1. L12 TiPt3, (311) face, 7.1 Å film: DFT (r2SCAN) surface energy γ 2.32 J m-2
2. HfTiZn2 [P4/mmm], Ti_Hf (q = 0), 32-atom cell: r²SCAN+D3(BJ)-ATM calculated HOMO-LUMO energy gap ΔEHL 0.000 eV